Computed values

Within PET-OMat-S (machine-learned potential), W2GeSiO8 [Cmm2] (remark: without LO-TO splitting) is found to have an ω_max(Γ) of 827 1/cm.